Simulation summary

Task: estimate the r2SCAN result for InAl2SnS6 (C2/c) (remark: has imaginary modes).
Answer: most imaginary phonon frequency -106 cm-1

Q: What does r2SCAN+rVV10 give for C6H14Cl6N2Pt (R-3m) (remark: has imaginary modes)?
A: The most imaginary phonon frequency is -19 cm-1, the upper limit of the phonon spectrum is 3295 cm-1 and the frequency of the uppermost LO branch as q → 0 is 3295 cm-1.

Q: What does r2SCAN give for ZnAu2O4 (I41/a) (remark: has imaginary modes)?
A: The most imaginary phonon frequency is -15 cm-1, the upper limit of the phonon spectrum is 671 cm-1 and the frequency of the uppermost LO branch as q → 0 is 671 cm-1.

Task: estimate the r2SCAN+rVV10 result for TeSO4 (C2/c) (remark: has imaginary modes).
Answer: most imaginary phonon frequency -35 cm-1, upper limit of the phonon spectrum 1306 cm-1 and frequency of the uppermost LO branch as q → 0 1306 cm-1

Q: What does r2SCAN give for NaCl-type praseodymium(III) nitride (remark: has imaginary modes)?
A: The most imaginary phonon frequency is -142 cm-1.

Q: What does r2SCAN give for BiCuSCl2 (Cmcm) (remark: has imaginary modes)?
A: The most imaginary phonon frequency is -44 cm-1 and the upper limit of the phonon spectrum is 315 cm-1.

Task: estimate the r2SCAN result for CaZr2F10 (C2/c) (remark: has imaginary modes).
Answer: most imaginary phonon frequency -22 cm-1, upper limit of the phonon spectrum 643 cm-1 and frequency of the uppermost LO branch as q → 0 643 cm-1

Q: What does r2SCAN+U+rVV10 give for VBr2·2H2O (C2/m) (remark: has imaginary modes)?
A: The most imaginary phonon frequency is -33 cm-1, the upper limit of the phonon spectrum is 3678 cm-1 and the frequency of the uppermost LO branch as q → 0 is 3678 cm-1.

Q: What does r2SCAN give for CuInHfSeS2 (Cmcm) (remark: has imaginary modes)?
A: The most imaginary phonon frequency is -15 cm-1 and the upper limit of the phonon spectrum is 310 cm-1.

Task: estimate the r2SCAN result for NaZn4As3 (R-3m) (remark: has imaginary modes).
Answer: most imaginary phonon frequency -28 cm-1, upper limit of the phonon spectrum 255 cm-1 and frequency of the uppermost LO branch as q → 0 255 cm-1

Task: estimate the r2SCAN result for (NH4)2NaAlF6 (Fm-3m) (remark: has imaginary modes).
Answer: most imaginary phonon frequency -321 cm-1, upper limit of the phonon spectrum 3527 cm-1 and frequency of the uppermost LO branch as q → 0 3522 cm-1

Q: What does r2SCAN give for BaSr(SeO3)2 (R-3) (remark: has imaginary modes)?
A: The most imaginary phonon frequency is -20 cm-1, the upper limit of the phonon spectrum is 809 cm-1 and the frequency of the uppermost LO branch as q → 0 is 809 cm-1.

Q: What does r2SCAN give for Ba3AgPdO6 (R-3c) (remark: has imaginary modes)?
A: The most imaginary phonon frequency is -169 cm-1.

Task: estimate the r2SCAN result for AlAm2TaO6 (I4/m) (remark: has imaginary modes).
Answer: most imaginary phonon frequency -58 cm-1 and upper limit of the phonon spectrum 797 cm-1

Task: estimate the r2SCAN+rVV10 result for C4H7InO5 (Cmcm) (remark: has imaginary modes).
Answer: most imaginary phonon frequency -199 cm-1, upper limit of the phonon spectrum 3845 cm-1 and frequency of the uppermost LO branch as q → 0 3845 cm-1

Q: What does r2SCAN+rVV10 give for Rb2AgRhCl6 (Fm-3m) (remark: has imaginary modes)?
A: The most imaginary phonon frequency is -18 cm-1, the upper limit of the phonon spectrum is 338 cm-1 and the frequency of the uppermost LO branch as q → 0 is 333 cm-1.